AgAuHg2S2 [P-1] | HSE06 (remark: doubtful: it includes the strain energy of another functional's geometry) | enthalpy of mixing ΔH_mix from the C2/m end members AuHgS and AgHgS -4.995 meV/atom
AgAu3Hg4S4 [P-1, triclinic] | PBEsol (remark: doubtful: the cell and its end members may not have kept one structure) | enthalpy of mixing ΔH_mix from the C2/m end members AuHgS and AgHgS 1.004 meV/atom